DFT results

## (2×1)-reconstructed Si(100) surface with each dimer atom capped by one Cl, S atom (in F2S, which has no bond to the surface; bonded to 2 F) of reacted SF4 (split into F2S (with no bond to the surface) and 2 × F (on Si)), coverage 0.85 × 10¹⁴ cm⁻²
PBEsol ΔSCF on r2SCAN+rVV10 geometries results
remark: its lab check passed, but had no case like this; other products may be lower; less sure, as electrons probably drifted into a level that the hole pulls down
E_B(S 2p3/2) (adsorbate-free surface E_vac = 0, calibrated to one experimental line): 171.29 eV

## bare C54-phase TiSi2(001), S atom (bonded to C, and to Si and Ti of the surface) of intact adsorbed COS, coverage 0.64 × 10¹⁴ cm⁻²
r2SCAN ΔSCF on r2SCAN+rVV10 geometries results
remark: its lab check passed, but had no case like this; the thin slab distorts; the surface is metastable, as it has a lower form; partly dissociated, with a bond stretched by over 18%
S 2p3/2 core-level binding energy relative to E_F (calibrated against one experimental peak): 162.22 eV

## (2×1)-reconstructed Ge(100) surface with one Ge–SH and one Ge–H per dimer, all Ge–SH on the same side of the row, surface S atom (bonded to Ge, and to W of the adsorbate; 0.1 Å above the adsorbate-free surface's top heavy atom) beside the adsorbed product of the step S-H* + WF6 → S-WF5* + HF, coverage 0.78 × 10¹⁴ cm⁻²
HSE06 ΔSCF on r2SCAN+rVV10 geometries results
remark: its lab check passed, but had no case like this; the product may have lower forms; less sure, as electrons probably drifted into a level that the hole pulls down
E_B(S 2p3/2) (adsorbate-free surface E_vac = 0, calibrated to one experimental line): 167.04 eV

## amorphous Al2O3 on amorphous InGa3Zn2O8, added S atom (bonded to 2 Al at 2.26 to 2.28 Å, 1 Ga at 2.47 Å and 1 In at 2.87 Å; 0.6 Å into the amorphous Al2O3 from the interface) at an O vacancy with added S (charge 0; 0.6 Å into the amorphous Al2O3 from the interface) in a stack
PBEsol ΔSCF on HSE06 geometries results
remark: atoms' shifts narrowly missed their lab check; one small model of the interface; includes a wider rearrangement of the stack
core-level S 2p3/2 binding energy (on a scale that puts the mean O 1s line of the amorphous Al2O3 at 531 eV, calibrated to one measured line of each element): 161.56 eV

## fluorinated wurtzite ZnO(10-10) with 11.9 F per nm², S atom (bonded to H and C, and to Zn of the surface) of intact adsorbed EtSH, coverage 0.75 × 10¹⁴ cm⁻²
HSE06 ΔSCF on r2SCAN+rVV10 geometries results
remark: its lab check passed, but had no case like this; the surface is metastable, as it has a lower form; a bond of the surface opens
E_B(S 2p3/2) (adsorbate-free surface E_vac = 0, calibrated to one experimental line): 171.00 eV

## clean (110)-oriented InP surface, S atom (in SH; bonded to H, and to In of the surface) of the adsorbed product of the step H2S → SH* + H* (H2S dissociates at a bond to H), coverage 0.68 × 10¹⁴ cm⁻²
PBEsol ΔSCF on r2SCAN+rVV10 geometries results
remark: its lab check passed, but had no case like this; the product may have lower forms
E_B(S 2p3/2) (adsorbate-free surface E_vac = 0, calibrated to one experimental line): 166.16 eV